Q: What does HSE06 give for a (111) surface slab of CmPd3 (thickness ca. 7 Å, Cm → Pb substitution at the outermost Cm positions) (remark: doubtful)?
A: The work function is 4.36 eV.

Task: estimate the r2SCAN result for P substituting for S (site 3 of 3) in BaAu2SiS3Se [P1] (16.7% P).
Answer: calculated widest gap near the Fermi level 0.967 eV and calculated gap between filled and empty levels 0.000 eV

Task: estimate the r2SCAN result for the (11-20) face of rhombohedral intermetallic Ba2NiCu [R3m, #160] (d_slab = 6.4 Å).
Answer: density of states within about 0.2 eV of the Fermi level 0.575 states/eV per atom

Q: What does r2SCAN+rVV10 give for an isolated sheet of monoclinic Mn2GeBr6 [C2/m, #12] (1 monolayer)?
A: The ionization energy is 6.52 eV.